hybrid DFT (HSE06) predicts that Ge$_{6}$SnSi$_{3}$C$_{6}$ (#6) (remark: doubtful: it includes the strain energy of another functional's geometry) has a ΔH$_{mix}$ relative to Ge$_{3}$Si$_{2}$C$_{3}$ (Fmm2) and Ge$_{3}$Sn$_{2}$C$_{3}$ (Fmm2) of 11.21 meV per atom.
PET-OMat-S+D3(BJ) (machine-learned potential) predicts that Ge$_{3}$SnSiC$_{3}$ (#8) has a ΔH$_{mix}$ relative to Ge$_{3}$Si$_{2}$C$_{3}$ (Fmm2) and Ge$_{3}$Sn$_{2}$C$_{3}$ (Fmm2) of -11.29 meV per atom.